Calculations on an O dangling bond (backed by one Si) near the interface of SiO2 on Si0.75Ge0.25(001) strained to Si (5.3 Å into the amorphous SiO2 from interface 1, total charge 0, reaction: O-H + H′2 → O-H′ + HH′) with HISS (remark: one path at one site in one model; the same calculation in HSE06 missed its lab check) yield an energy of the transition state relative to the neutral passivated site alone and H2 in the gas of 3.15 eV.
Calculations on a Si dangling bond (backed by two C and one N) near the interface of nitrided SiO2 on 4H-SiC(11-20) (0.6 Å into the 4H-SiC from interface 1, total charge 0, reaction: Si-H + H′2 → Si-H′ + HH′) with HISS (remark: one path at one site in one model; an end point may not be fully relaxed; the same calculation in HSE06 missed its lab check) yield an energy of the transition state relative to the neutral passivated site alone and H2 in the gas of 2.78 eV and an energy of the final state relative to the neutral passivated site alone and H2 in the gas of 0.78 eV.
Calculations on an N dangling bond (backed by three Ga) near the interface of SiO2 on the polar faces of GaN (1.0 Å into the GaN from interface 2, the N face, (000-1), of GaN against SiO2, total charge 0, reaction: among the atoms of N-H + H′2, a step that breaks H-H and forms N-H and Si-H) with RPBE (remark: one path at one site in one model; a more direct path may be much lower; not checked against measurements) yield an energy of the transition state relative to the neutral passivated site alone and H2 in the gas of 2.68 eV.
With RPBE, we obtain for a 2Si+1Ga-backed N dangling-bond trap near Si3N4 on polar-face GaN (1.3 Å into the amorphous Si3N4 from interface 1, the Ga face, (0001), of GaN against Si3N4, total charge 0, reaction: N-H + H′2 → N-H′ + HH′) (remark: one path at one site in one model; an end point may not be fully relaxed; more than one step, with one saddle converged; not checked against measurements) an energy of the transition state relative to the neutral passivated site alone and H2 in the gas of 2.76 eV.
Calculations on Si_2O≡Si dangling bond near the interface in Si(001)/SiO2/HfO2 (0.5 Å into the Si from interface 4, the lower (001) face of Si against SiO2, total charge 0, reaction: Si-H + H′2 → Si-H′ + HH′) with r²SCAN (remark: one path at one site in one model; the same calculation in HSE06 missed its lab check) yield an energy of the transition state relative to the neutral passivated site alone and H2 in the gas of 2.12 eV and an energy of the final state relative to the neutral passivated site alone and H2 in the gas of -0.17 eV.
Calculations on a Ga dangling bond backed by two As atoms and one O atom near the Al2O3 interface with the cation-terminated (001) face of In0.5Ga0.5As (0.5 Å into the In0.5Ga0.5As from interface 2, the lower cation-terminated (001) face of In0.5Ga0.5As against Al2O3, total charge 0, reaction: Ga-H + H′2 → Ga-H′ + HH′) with RPBE (remark: one path at one site in one model; not checked against measurements) yield an energy of the transition state relative to the neutral passivated site alone and H2 in the gas of 1.14 eV and an energy of the final state relative to the neutral passivated site alone and H2 in the gas of 0.51 eV.
Calculations on a Si dangling bond (backed by three Si, a centre of the Pb family) near the interface of structural model 2 of the Si(001)/SiO2 interface (1.2 Å into the Si from interface 2, total charge 0, reaction: Si-H + H′2 → Si-H′ + HH′) with r²SCAN (remark: one path at one site in one model; the same calculation in HSE06 missed its lab check) yield an energy of the transition state relative to the neutral passivated site alone and H2 in the gas of 2.79 eV and an energy of the final state relative to the neutral passivated site alone and H2 in the gas of 0.29 eV.
With r²SCAN, we obtain for a Si dangling bond back-bonded to three Si atoms near the Al2O3/Si(001) interface (0.9 Å into the Si from interface 1, the upper (001) face of Si against Al2O3, total charge 0, reaction: Si-H + H′2 → Si-H′ + HH′) (remark: one path at one site in one model; more than one step, with one saddle converged; the same calculation in HSE06 missed its lab check) an energy of the transition state relative to the neutral passivated site alone and H2 in the gas of 1.94 eV.
With r²SCAN+rVV10, we obtain for a 2Ga+1Al-backed N dangling-bond trap near Si3N4 on polar-face Al0.25Ga0.75N (1.0 Å into the Al0.25Ga0.75N from interface 2, the N face, (000-1), of Al0.25Ga0.75N against Si3N4, total charge 0, reaction: N-H + H′2 → N-H′ + HH′) (remark: one path at one site in one model; an end point may not be fully relaxed; more than one step, with one saddle converged; not checked against measurements) an energy of the transition state relative to the neutral passivated site alone and H2 in the gas of 2.30 eV.
With RPBE, we obtain for a near-interface N-Si2 dangling bond in the Si2N2O/Si(001) system (4.6 Å into the amorphous Si2N2O from interface 1, total charge 0, reaction: N-H + H′2 → N-H′ + HH′) (remark: one path at one site in one model; more than one step, with one saddle converged; not checked against measurements) an energy of the transition state relative to the neutral passivated site alone and H2 in the gas of 2.42 eV.